a hydrogen-like model (on r2SCAN+rVV10's band mass) predicts that Ag in an interstitial position in Bi4SiSe7 (P-3m1, #164) (remark: a hydrogen-like estimate) has a donor ionization energy of 0.00 eV.
r2SCAN, against HSE06's band edges predicts that F in an interstitial position in cubic ZrBaO3 has a donor ionization energy of 2.64 eV, an acceptor level position above E_v of 2.04 eV and an ionisation energy of the defect's deepest level with respect to the closer band edge of 2.04 eV.
r2SCAN, against HSE06's band edges gives H in an interstitial position in Ag3PS4 (Pmn21, #31) a donor ionization energy of 1.00 eV, an ionisation energy of the defect's deepest level with respect to the closer band edge of 1.00 eV, an acceptor level position above E_v of 1.24 eV and a formation energy of interstitial H⁺ with the Fermi level at the valence band maximum of 0.41 eV.
r2SCAN, against HSE06's band edges gives substitutional Cu on the Zn site in ilmenite-type TiZnO3 a donor ionization energy of 3.15 eV, an acceptor level position above E_v of 2.81 eV and an ionisation energy of the defect's deepest level with respect to the closer band edge of 1.96 eV.